Simulation summary

The (11-20) facet of rhombohedral barium hexafluoroplumbate(IV) (BaPbF6) (R-3) (11.1 Å thick film) was studied in PBEsol+D3(BJ) (remark: doubtful: it includes the strain energy of another functional's geometry), where its surface energy γ equals 0.44 J m-2.